First-principles data

MgCu2SiTe4 (space group I-42m, no. 121) / phonons at Γ and the response to a field (r2SCAN+rVV10) / static dielectric constant εs (AMSET input): 10.7 / effective polar optical phonon energy ħω_po: 32 meV
rhombohedral MoLu6O12 (space group R-3, no. 148), temperature: 900, bands: hse06, carriers: electrons, doping: 19 / phonons at Γ and the response to a field (r2SCAN) / static dielectric constant εs (AMSET input): 30.1 / effective polar optical phonon energy ħω_po: 63 meV
InZnPS (space group R3m, no. 160) / phonons at Γ and the response to a field (r2SCAN) / static dielectric constant εs (AMSET input): 11.1 / effective polar optical phonon energy ħω_po: 38 meV
Li2HgSiTe4 (space group I-42m) / phonons at Γ and the response to a field (r2SCAN) / static dielectric constant εs (AMSET input): 12.4 / effective polar optical phonon energy ħω_po: 13 meV
AlHg2CuTe4 (space group I-4, no. 82), temperature: 900, bands: hse06, carriers: holes, doping: 19 / phonons at Γ and the response to a field (r2SCAN+rVV10) / static dielectric constant εs (AMSET input): 16.9 / effective polar optical phonon energy ħω_po: 12 meV
In2Zn3Te6 (space group C2, no. 5), temperature: 900, bands: hse06, carriers: holes, doping: 19 / phonons at Γ and the response to a field (r2SCAN+rVV10) / static dielectric constant εs (AMSET input): 11.5 / effective polar optical phonon energy ħω_po: 20 meV
rhombohedral C60 polymer (C) (space group R-3m, no. 166) / phonons at Γ and the response to a field (r2SCAN+rVV10) / static dielectric constant εs (AMSET input): 6.0 / effective polar optical phonon energy ħω_po: 76 meV
InSc3S6 (space group I4_1/amd, no. 141), temperature: 600, bands: hse06, carriers: electrons, doping: 19 / phonons at Γ and the response to a field (r2SCAN) / static dielectric constant εs (AMSET input): 13.1 / effective polar optical phonon energy ħω_po: 43 meV
Li2GeSe3 (space group Cmc2_1, no. 36) / phonons at Γ and the response to a field (r2SCAN) / static dielectric constant εs (AMSET input): 7.7 / effective polar optical phonon energy ħω_po: 39 meV
AuRbS3 (space group C2/c, no. 15) / phonons at Γ and the response to a field (r2SCAN+rVV10) / static dielectric constant εs (AMSET input): 8.4 / effective polar optical phonon energy ħω_po: 8 meV
Pd3K2Se4 (space group Fddd, no. 70) / phonons at Γ and the response to a field (r2SCAN+rVV10) / static dielectric constant εs (AMSET input): 11.4 / effective polar optical phonon energy ħω_po: 14 meV
AlGa2N3 (space group Cmc2_1, no. 36), temperature: 600, bands: hse06, carriers: holes, doping: 19 / phonons at Γ and the response to a field (r2SCAN) / static dielectric constant εs (AMSET input): 9.3 / effective polar optical phonon energy ħω_po: 96 meV
RhLaTeO6 (space group P-31c, no. 163) / phonons at Γ and the response to a field (r2SCAN+rVV10) / static dielectric constant εs (AMSET input): 13.4 / effective polar optical phonon energy ħω_po: 45 meV
Zn4SeS3 (space group Pmn2_1, no. 31) / phonons at Γ and the response to a field (r2SCAN+rVV10) / static dielectric constant εs (AMSET input): 8.5 / effective polar optical phonon energy ħω_po: 40 meV
BeSiSb2 (space group I-42d, no. 122) / phonons at Γ and the response to a field (r2SCAN+rVV10) / static dielectric constant εs (AMSET input): 12.4 / effective polar optical phonon energy ħω_po: 27 meV
Mg3SeS2 (space group C2/c), temperature: 900, bands: hse06, carriers: holes, doping: 19 / phonons at Γ and the response to a field (r2SCAN) / static dielectric constant εs (AMSET input): 15.8 / effective polar optical phonon energy ħω_po: 45 meV
CsTlTe5 (space group Cmcm) / phonons at Γ and the response to a field (r2SCAN+rVV10) / static dielectric constant εs (AMSET input): 43.5 / effective polar optical phonon energy ħω_po: 10 meV
MgNa2SiO4 (space group Pc, no. 7) / phonons at Γ and the response to a field (r2SCAN) / static dielectric constant εs (AMSET input): 5.2 / effective polar optical phonon energy ħω_po: 63 meV
Ce3Pt3Sb4 (space group I-43d) / phonons at Γ and the response to a field (r2SCAN+rVV10) / static dielectric constant εs (AMSET input): 48.7 / effective polar optical phonon energy ħω_po: 14 meV
ZnNa2Se2 (space group Ibam, no. 72) / phonons at Γ and the response to a field (r2SCAN+rVV10) / static dielectric constant εs (AMSET input): 10.2 / effective polar optical phonon energy ħω_po: 27 meV
Sb2Se3 (space group Pnma, no. 62) / phonons at Γ and the response to a field (r2SCAN+rVV10) / static dielectric constant εs (AMSET input): 72.2 / effective polar optical phonon energy ħω_po: 18 meV
SnMg2GeP4 (space group I-4, no. 82) / phonons at Γ and the response to a field (r2SCAN) / static dielectric constant εs (AMSET input): 10.7 / effective polar optical phonon energy ħω_po: 45 meV
tetradymite (Bi2Te2S) (space group R-3m) / phonons at Γ and the response to a field (r2SCAN+D4) / static dielectric constant εs (AMSET input): 60.5 / effective polar optical phonon energy ħω_po: 23 meV
SnCaBa (space group Pnma, no. 62), temperature: 900, bands: hse06, carriers: electrons, doping: 19 / phonons at Γ and the response to a field (r2SCAN) / static dielectric constant εs (AMSET input): 26.0 / effective polar optical phonon energy ħω_po: 15 meV
IrSbTe (space group P2_13, no. 198) / phonons at Γ and the response to a field (r2SCAN) / static dielectric constant εs (AMSET input): 23.3 / effective polar optical phonon energy ħω_po: 24 meV
Al2CaSb2O7 (space group R-3, no. 148), temperature: 900, bands: hse06, carriers: electrons, doping: 19 / phonons at Γ and the response to a field (r2SCAN) / static dielectric constant εs (AMSET input): 8.2 / effective polar optical phonon energy ħω_po: 53 meV
ZnCd2Te3 (space group Cc, no. 9), temperature: 600, bands: hse06, carriers: holes, doping: 19 / phonons at Γ and the response to a field (r2SCAN+rVV10) / static dielectric constant εs (AMSET input): 10.5 / effective polar optical phonon energy ħω_po: 22 meV
Mo2Ra3O9 (space group R-3c, no. 167), temperature: 900, bands: hse06, carriers: electrons, doping: 19 / phonons at Γ and the response to a field (r2SCAN) / static dielectric constant εs (AMSET input): 16.4 / effective polar optical phonon energy ħω_po: 39 meV
Mg2GeSiP4 (space group I-4, no. 82) / phonons at Γ and the response to a field (r2SCAN) / static dielectric constant εs (AMSET input): 10.4 / effective polar optical phonon energy ħω_po: 51 meV
Sn3BaS4 (space group P2_1/c, no. 14), temperature: 900, bands: hse06, carriers: holes, doping: 19 / phonons at Γ and the response to a field (r2SCAN+rVV10) / static dielectric constant εs (AMSET input): 33.7 / effective polar optical phonon energy ħω_po: 20 meV
SrP3 (space group C2/m) / phonons at Γ and the response to a field (r2SCAN) / static dielectric constant εs (AMSET input): 14.7 / effective polar optical phonon energy ħω_po: 21 meV
Y2TeSe2 (space group Immm, no. 71) / phonons at Γ and the response to a field (r2SCAN) / static dielectric constant εs (AMSET input): 14.4 / effective polar optical phonon energy ħω_po: 26 meV